Compound; Space group; System; Method; Density of states within about 0.4 eV of the Fermi level [states/eV per atom]
PtCoO2; #166; Ca_Pt, 7.69% Ca substitution; PBEsol; 0.215